Calculated properties

Sr2Pb2ZrSnTi2O12 (I4mm, No. 107) / PBEsol (remark: doubtful: the cell and its end members may not have kept one structure) / energy of mixing ΔE_mix (reference states: SrPbZrTiO6 and SrPbSnTiO6, both in space group P4mm): -5.572 meV per atom